Computed values

formula; symmetry; functional; remark; ΔH_mix relative to GdBiO3 (Cm) and GdBiS3 (Cm) [meV atom⁻¹]
Gd2Bi2S3O3; Cm; PBEsol; doubtful: the cell and its end members may not have kept one structure; -43.80